DFT results

interstitially incorporated C close to where the SiO2 film meets the 4H-SiC(1-100) substrate, 0.9 Å into the 4H-SiC from interface 1, bonded to 3 C at charge +2, bonded to 3 C + 1 Si at charge -4; hybrid DFT (HSE06) (remark: one site in one model; includes a wider rearrangement of the stack; the defect moves or rebonds away from this site; not converged with the cell's size; an unsure charge correction; this method missed its lab check); E_vert(-2 → -3) − EV in 4H-SiC 3.24 eV; E(q = -3, geometry of q = -2) − E(q = -3, relaxed geometry) 0.52 eV; E_vert(-3 → -2) − EV in 4H-SiC 2.18 eV; E(q = -2, geometry of q = -3) − E(q = -2, relaxed geometry) 0.54 eV; mass-weighted displacement ΔQ between charge states -2 and -3 1.6 amu^½ Å